r²SCAN run on Sc3RhCu2 in P-3m1, (10-10) surface plane, 11.8-Å-thick slab finished: surface energy = 1.65 J/m2
LDA run on CaTl2Br4 in C2/m (remark: doubtful: it includes the strain energy of another functional's geometry) finished: formation energy = -1.51 eV/atom
optB88-vdW run on Ca2Au3Zn6 in P31m, neutral Au interstitial, 33-atom cell finished: density of states within about 0.4 eV of the Fermi level = 0.387 states/eV per atom
optPBE-vdW run on YF3 in P-3c1, neutral F vacancy (next to 6 F and 3 Y), 24-atom cell finished: net spin moment of the cell = 1 μB, largest spin moment on one atom = 0.196 μB
optB88-vdW run on Fe2Pd6Cu in Fmmm, (010) surface plane, 10.9-Å-thick slab finished: magnetic moment = 0.92 μB/atom
SCAN+rVV10 run on Mg4AlNbO8 in F-43m, neutral V_Al, 56-atom supercell, referenced to the pure elements (remark: doubtful: it includes the strain energy of another functional's geometry) finished: formation energy = 13.42 eV
HSE12s run on Mg4PtCu in I422, (100) surface plane, 9.6-Å-thick slab finished: work function = 3.29 eV
HSE03 run on Ti13Si3 in Pmm2, neutral Si vacancy (site 1 of 3), 32-atom cell finished: density of states within about 0.4 eV of the Fermi level = 0.709 states/eV per atom